DFT results

HfNi2Si2 (I4/mmm) | r2SCAN meta-GGA (remark: without LO-TO splitting) | highest zone-center phonon 514 cm-1
BaNiF5 (P2_12_12_1) | r2SCAN+U (remark: without LO-TO splitting) | highest zone-center phonon 637 cm-1